First-principles data

hybrid DFT (HSE06) predicts that a Cd-on-Pt substitution in cubic CoPt$_{3}$ (Pm-3m, cubic) (1 out of 24) (remark: doubtful: it includes the strain energy of another functional's geometry) has an energy of substitution of 0.15 eV.